Compound & Functional & Minimum adsorbate–surface Si–Rh distance [Å] & Minimum adsorbate–surface Cl–Rh distance [Å] & Si-H bond length of the adsorbed species [Å] & Si-Cl bond length of the adsorbed species [Å] \\
\hline
SiHCl/Rh(111) & rev-vdW-DF2 & 2.29 & 2.49 & 1.50 & 2.21 \\